Calculated properties

According to DFT-PBEsol, NaCaAt3 in No. 194 has a directionally averaged hole effective mass (harmonic mean) of 0.768 m0.

According to GAM, Tl2PdF3Br in No. 38 (remark: doubtful: it relaxed to a cell whose proportions differ from the given one's by over 8%) has a directionally averaged hole effective mass (harmonic mean) of 2.618 m0 and a maximum zone-centre phonon frequency ω_max of the modelled cell of 429.0 cm⁻¹.

According to DFT-PBEsol, KSnAs in No. 156 has a directionally averaged hole effective mass (harmonic mean) of 0.331 m0, a Voigt–Reuss–Hill shear modulus of 15.66 GPa, a modulus of elasticity (Hill average) of 39.54 GPa, an elastic constant C11 of 61.34 GPa and an elastic constant C12 of 16.92 GPa.

At the DFT (r2SCAN) level, HgZn4Se4Te in Imm2 (remark: doubtful) shows a directionally averaged hole effective mass (harmonic mean) of 0.513 m0.

According to DFT (LDA), AuRhO2 in No. 166 has a directionally averaged hole effective mass (harmonic mean) of 2.196 m0, a Voigt–Reuss–Hill shear modulus of 50.83 GPa, a modulus of elasticity (Hill average) of 141.0 GPa, an elastic constant C11 of 268.7 GPa and an elastic constant C12 of 138.0 GPa.

At the MS-B86bl level, Rb2NaAsBr2Cl4 in No. 139 (remark: doubtful) shows a directionally averaged hole effective mass (harmonic mean) of 2.704 m0.

At the DFT (LDA) level, NaBi2TaO6 in No. 146 (remark: doubtful) shows a directionally averaged hole effective mass (harmonic mean) of 2.808 m0.

According to DFT-PBEsol, Cs2Rb2Au2AsP in Pm has a directionally averaged hole effective mass (harmonic mean) of 1.526 m0, a Voigt–Reuss–Hill shear modulus of 6.80 GPa, a modulus of elasticity (Hill average) of 18.24 GPa, a maximum zone-centre phonon frequency ω_max of the modelled cell of 298.6 cm⁻¹, an energy of mixing ΔE_mix (reference states: CsRbAuP and CsRbAuAs, both in space group Ama2) of -0.010 meV atom⁻¹ and a VRH Poisson's ratio of 0.342.